Sr2Au (Fm-3m, no. 225) | PBEsol | C44: 1.89 GPa | Poisson's ratio ν_H in the Hill approximation: 0.391
VCo3Se4 (P-43m, no. 215) | LDA | calculated bandgap energy: 0.0 eV
MgCu2B2 (I4/mmm, no. 139) | r²SCAN | average volume per atom: 11 Å3/atom
InGaS2 (R3m), -3% biaxial strain in the (0001) plane | LDA | energy difference ΔE with respect to the unstrained lattice: 16.87 meV/atom | mean in-plane stress σ_∥ (positive = tensile): -4.068 GPa
La2YO3 (P-3m1, no. 164) | WC+SOC | DOS within ~0.2 eV of E_F: 0.480 states/eV per atom
Tl2CaGeS4 (I-42m, no. 121) | r²SCAN | lowest q = 0 optical phonon frequency ν_opt (minus sign if imaginary): 23.79 1/cm | direction-averaged optical dielectric constant: 6.444 | static refractive index n(0) averaged over directions: 2.538
Sc2SeTe (C2/m, no. 12) | r²SCAN | DOS within ~0.4 eV of E_F: 0.575 states/eV per atom
Ba3InO5 (I4/mcm, no. 140) | r²SCAN | DOS within ~0.4 eV of E_F: 1.082 states/eV per atom | maximum zone-centre vibrational frequency of the computational cell: 600.4 1/cm